Simulation summary

crystal & space group & case & method & remark & result \\
\hline
w-AlN & - & nearest-neighbor Be$_{\mathrm{Al}}$–V$_{\mathrm{Al}}$ pair, charge -1, spin 3/2, about Cs symmetry, nucleus: N with 1 Be at 1.76 Å and 2 Al at 1.87 Å, with the most spin & HSE06 & a state with opposed spins is lower; the ground state is unsure & PAW-sphere p spin population of the atom 0.502 electrons \\
ordered Hf$_{0.5}$Zr$_{0.5}$O$_{2}$ & No. 7 & nearest-neighbor W$_{\mathrm{Hf}}$–V$_{\mathrm{O}}$ pair, polar orthorhombic phase, Hf and Zr in alternate (001) planes, charge +3, spin 1/2, on the O site with 2 Hf and 2 Zr at a mean 2.19 Å, about C1 symmetry, nucleus: W with 6 O at 1.81 to 2.13 Å, part of the defect and with the most spin & r2SCAN on HSE06 geometries & - & spin-up minus spin-down electron count in the atom's Voronoi cell 0.702 electrons \\
In-Ga-O in the amorphous phase (In:Ga at. ratio 1:5) & - & O atom (bonded to 2 In and 2 Ga; 2.83 Å from the defect) at an O vacancy (charge 0; the missing O was bonded to 1 In and 2 Ga; nearest metals In at 1.4 Å, Ga at 1.5 Å, Ga at 2.5 Å, In at 3.4 Å and Ga at 3.6 Å) & r2SCAN & such values missed their lab check; a learned potential made the glass & nuclear quadrupole coupling constant C_Q of ¹⁷O 2.42 MHz; electric-field-gradient (EFG) asymmetry η 0.78 \\
3C-SiC & F-43m & Mn on Si's site, 3C polytype, charge +1, spin 1, about Td symmetry, nucleus: Si with 4 C at 1.88 to 1.89 Å, 5.35 Å from the atom with the most spin, mean of 12 alike & PBEsol on HSE06 geometries & may be spin-contaminated & spin-up minus spin-down electron count in the atom's Voronoi cell 0.001 electrons \\
Ir(111) with a (2×2) O adlayer at quarter-monolayer coverage in fcc hollows & - & band of the bend of CH bonded to two C and Ir (mixed with the C-C stretch of CH bonded to two C and Ir; the 4th highest in wavenumber of 6 such; one mode per cell) at the reacting site after the step RuCp2 → Ru(C5H5)* + C5H5*, 1.0 nm² surface cell & PBEsol & not checked against measurements; the product may have lower forms & absolute IR intensity A per cell (E-field perpendicular to the surface) 0.4 km/mol \\
the reaction cyclo[CH(O)CHCHCHCHCH]* → C6H6* + O* on Rh(100) & - & - & rev-vdW-DF2 & not checked against measurements & reaction energy with each species adsorbed separately -1.17 eV \\
dissociation of adsorbed AlH(CH$_{3}$)$_{2}$ into adsorbed AlH(CH$_{3}$) and CH$_{3}$ on Al-terminated RuAl(100) with 13.0 preadsorbed F atoms per nm² & - & supercell area of 1.07 nm² & rev-vdW-DF2 & this method missed its lab check on clean surfaces' barriers; the surface itself rearranges; the barrier may be too high, as the path starts above the reactants' lowest state; the saddle has no imaginary mode on a rigid slab; the layer rearranges into a higher form than its reference, and a lower one may exist; the saddle is mainly another motion than the bond's breaking & activation energy (E$_{a}$) relative to the adsorbed reactant state 1.17 eV \\
HfO2 & Pca21 & Zr on Hf's site next to interstitial O, charge -1, spin 1/2, about C1 symmetry, nucleus: Hf with 8 O at 2.02 to 2.88 Å, 2.88 Å from the atom with the most spin & PBEsol on HSE06 geometries & this charge is never the stable one; the electron may be partly the host's own & spin-up minus spin-down electron count in the atom's Voronoi cell -0.006 electrons \\
a single Co adatom on Al(111) with Mo in a quarter of its top layer & - & - & RPBE & not checked against measurements; the adatom is metastable, as it's lower once it enters or rearranges the surface; the adatom is partly embedded, or the surface buckles under it; functionals disagree on its spin; the added element's arrangement is assumed & hopping diffusion barrier E$_{hop}$ along the lowest-barrier direction 0.962 eV; exchange diffusion barrier with a surface atom 0.263 eV \\
Ga-Zn-O in the amorphous phase (Ga:Zn at. ratio 1:1) & - & O atom (bonded to 2 Ga and 2 Zn; 3.89 Å from the defect) at interstitial H (charge -1; as a hydroxyl; nearest metals Zn at 2.4 Å, Zn at 2.5 Å, Ga at 2.6 Å, Ga at 2.7 Å and Zn at 2.7 Å) & LAK on r2SCAN geometries & such values missed their lab check; a learned potential made the glass; metals trap two of the electrons; includes a lasting rearrangement of the glass & nuclear quadrupole coupling constant C_Q of ¹⁷O 2.31 MHz \\
gaseous Cu(acac) & - & name: (acetylacetonato)copper & binary-encounter-Bethe (BEB) theory on G0W0 levels//ωB97X-D3(BJ) & not checked against measurements & total electron-impact ionization cross section Q$_{ion}$(70 eV) 19.5 Å²; total electron-impact ionization cross section Q$_{ion}$(100 eV) 19.7 Å²; total electron-impact ionization cross section Q$_{ion}$(200 eV) 16.9 Å²; total electron-impact ionization cross section Q$_{ion}$(500 eV) 10.8 Å²; total electron-impact ionization cross section Q$_{ion}$(1000 eV) 6.82 Å² \\
MgCp2 adsorbed on fluorinated bixbyite Y2O3(111), with 3.1 bridging F per nm² & - & molecularly adsorbed at 0.52 per nm² & ωB97M-V//r2SCAN+rVV10 & not checked against measurements; partly dissociated, with a bond stretched by over 18% & adsorbate binding energy E$_{b}$ (more negative = stronger binding) -2.14 eV \\